First-principles data

When the reaction O-H* + HfCp2Cl2 → O-Hf(C5H5)2Cl* + HCl (HfCp2Cl2 = dichlorobis(cyclopentadienyl)hafnium) at a full inhibitor layer of acetic acid (bound by AcOH + OH* → C2H3O2* + H2O; 3.4 per nm²) on a-SiO2 (4.1 OH/nm²) (A = 1.45 nm² per cell) is calculated with HSE06-D3(BJ)//r2SCAN+rVV10 (remark: not checked against measurements; a spectator ligand has slipped on or left its metal; an unconfirmed saddle; one patch of a glass that a learned potential made; the slab has a lower form), the transition-state energy (relative to the separated reactants) is 1.92 eV, the activation barrier (from the adsorbed state) is 2.94 eV and the shift of the transition-state energy by the inhibitor (inhibited less uninhibited surface, each at its best site) is 2.39 eV. We ran r2SCAN+rVV10 on the reaction [C4H7O]* + Hf(OtBu)4 → OtBu* + [C4H7O]Hf(OtBu)3* (Hf(OtBu)4 = tetrakis(tert-butoxo)hafnium) at a full inhibitor layer of butanal (bound by butanal → C4H7O* + ½ H2; 4.0 per nm²), less one molecule per cell, on bare W(110) surface (A = 1.48 nm² per cell) (remark: not checked against measurements; from a constrained structure, not a true saddle) and found that its transition-state energy (relative to the separated reactants) is 1.86 eV and its activation barrier (from the adsorbed state) is 3.01 eV. We ran HSE06-D3(BJ)//r2SCAN+rVV10 on the reaction Mo(CO)6 → MoC6O6(NH2)* (in which the surface's Si-N bond parts, with what it took from the surface in brackets) at a full inhibitor layer of methanesulfonic acid (bound by MeSO3H + NH2* → CH3SO3* + NH3; 3.4 per nm²) on amorphous Si3N4 with 4.3×10¹⁴ cm⁻² NH2 and 4.3×10¹⁴ cm⁻² NH (A = 1.16 nm² per cell) (remark: not checked against measurements; an unconfirmed saddle; its edge-sharing tetrahedra may be unusually reactive; one patch of a glass that a learned potential made; the slab has a lower form) and found that its transition-state energy (relative to the separated reactants) is 1.63 eV, its activation barrier (from the adsorbed state) is 2.34 eV and its shift of the transition-state energy by the inhibitor (inhibited less uninhibited surface, each at its best site) is 0.75 eV. We ran optB88-vdW//r2SCAN+rVV10 on the reaction [C4H9O3P]H* + MoO2Cl2 → [C4H9O3P]MoOCl2(OH)* at a full inhibitor layer of butylphosphonic acid (bound by BuPO3H2 + OH* → PC4H10O3* + H2O; 5.4 per nm²) on a-Al2O3 (7.2 OH/nm²) (A = 1.11 nm² per cell) (remark: not checked against measurements; an unconfirmed saddle; one patch of a glass that a learned potential made; the reference layer relaxed to a lower form; the slab has a lower form) and found that its transition-state energy (relative to the separated reactants) is 0.72 eV and its activation barrier (from the adsorbed state) is 1.28 eV. When the reaction Ru(EtCp)(NC4H4) → Ru(EtCp)* + NC4H4* (Ru(EtCp)(NC4H4) = (ethylcyclopentadienyl)(pyrrolyl)ruthenium) at a full inhibitor layer of acetylacetone (enol) (bound by Hacac → C5H7O2* + ½ H2; 2.5 per nm²), less one molecule per cell, on bare Ru(0001) (1.57 nm² cell) is calculated with optB88-vdW//r2SCAN+rVV10 (remark: not checked against measurements; the inhibitors move aside, over an unknown barrier), the transition-state energy (relative to the separated reactants) is -1.21 eV, the activation barrier (from the adsorbed state) is 0.15 eV, the shift of the transition-state energy by the inhibitor (inhibited less uninhibited surface, each at its best site) is 1.94 eV and the reaction energy (from the separated reactants to the adsorbed products) is -1.70 eV. When the reaction O-H* + Hf(MeCp)2Me(OMe) → O-Hf(MeCp)2Me* + MeOH (Hf(MeCp)2Me(OMe) = methoxo(methyl)bis(methylcyclopentadienyl)hafnium) at a full inhibitor layer of acetic acid (bound by AcOH + OH* → C2H3O2* + H2O; 6.7 per nm²), less one molecule per cell, on a-HfO2 (6.7 OH/nm²) (A = 1.19 nm² per cell) is calculated with optB88-vdW//r2SCAN+rVV10 (remark: not checked against measurements; a surface atom is drawn up, over an unknown barrier; an unconfirmed saddle; one patch of a glass that a learned potential made), the transition-state energy (relative to the separated reactants) is 0.40 eV, the activation barrier (from the adsorbed state) is 1.44 eV and the shift of the transition-state energy by the inhibitor (inhibited less uninhibited surface, each at its best site) is 1.16 eV. We ran rev-vdW-DF2//r2SCAN+rVV10 on the reaction [C6H4N3]* + Ru(EtCp)2 → EtCp* + [C6H4N3]Ru(EtCp)* (Ru(EtCp)2 = bis(ethylcyclopentadienyl)ruthenium) at a full inhibitor layer of benzotriazole (bound by benzotriazole → C6H4N3* + ½ H2; 4.7 per nm²) on bare Cu(111) surface (A = 1.48 nm² per cell) (remark: not checked against measurements; a surface atom is drawn up, over an unknown barrier; from a constrained structure, not a true saddle) and found that its transition-state energy (relative to the separated reactants) is 5.92 eV and its activation barrier (from the adsorbed state) is 6.45 eV. We ran r2SCAN on r2SCAN+rVV10 geometries on the reaction P=O + NH3 → P(NH2)-OH of one molecule with one P=O bond in P-doped silica glass (PSG, atomic P/Si = 1/8, Si32P4O74 supercell) (selected typical bond: 1.46 Å, bonds from target P to O: 1.46, 1.55, 1.57 and 1.58 Å, coordination of the double-bond O: 1 P) (remark: barely checked against measurements; the glass is a bond-switching model; probably about 0.2 eV too low, to judge by coupled cluster on molecules) and found that its transition-state energy (relative to the free gas and the empty glass) is 1.78 eV.